Calculated properties

formula; symmetry; system; method; emission FWHM at 300 K for hole capture in charge state 0 [eV]
bismuth iodide (BiI3); P-31m, no. 162; Zr on the Bi site (ZrBi); r²SCAN+rVV10 with HSE06 band edges; 0.28